First-principles data

cubic ordered Mg0.25Zn0.75S [P-43m]
functional: r2SCAN+rVV10
magnetic moment per atom: 0.00 μB/atom

orthorhombic ZrTa2C2 [Immm]
functional: r²SCAN
magnetic moment per atom: 0.00 μB/atom

monoclinic Fe3Se4S2 [Pm]
functional: r²SCAN
magnetic moment per atom: 0.00 μB/atom

monoclinic NbPd7 [C2/m]
functional: r²SCAN
magnetic moment per atom: 0.00 μB/atom

WC-type hafnium nitride
functional: r²SCAN
magnetic moment per atom: 0.00 μB/atom

monoclinic Fe4Ta2O9 [Cc]
functional: r2SCAN+U
magnetic moment per atom: 0.00 μB/atom

orthorhombic divanadium nitride [Pnnm]
functional: r²SCAN
magnetic moment per atom: 0.00 μB/atom

Ag7Te3Se [Cm]
functional: r2SCAN+rVV10
magnetic moment per atom: 0.00 μB/atom

orthorhombic Ba2MnTe3 [Pnma]
functional: r²SCAN
magnetic moment per atom: 0.00 μB/atom

orthorhombic ZrNi5B2 [Amm2]
functional: r²SCAN
magnetic moment per atom: 0.00 μB/atom

tetragonal La2GdSi2 [P4/mbm]
functional: r²SCAN
magnetic moment per atom: 0.00 μB/atom

smirnite (Bi2O2(TeO3))
functional: HSE06+D3
magnetic moment per atom: 0.00 μB/atom

tetragonal Mg4NiIn [P4/mmm]
functional: r²SCAN
magnetic moment per atom: 0.00 μB/atom

hexagonal Ti2P [P-62m]
functional: r²SCAN
magnetic moment per atom: 0.00 μB/atom

trigonal Mg2ZnO3 [P-3m1]
functional: r²SCAN
magnetic moment per atom: 0.00 μB/atom

T′-lanthanum cuprate
functional: r²SCAN
magnetic moment per atom: 0.00 μB/atom